DFT results

When the (11-20) face of rhombohedral La2MgNbO6 [#148] (8.6-Å-thick slab) is calculated with GGA-PBEsol, the density of states within about 0.2 eV of the Fermi level is 0.319 states/eV per atom.